initially bare Pd(100), after adsorbing 9.9 Cl per nm², 1.21 nm² cell | r²SCAN+rVV10 (remark: from a provisional projection; its electronic state is in doubt; r2SCAN+rVV10's magnetism here may be an artefact) | average ICOHP of the Cl-Pd bonds for added Cl coordinated to 2 Pd: -1.90 eV | mean Cl-Pd bond order (ICOBI) for added Cl bonded to 2 Pd: 0.30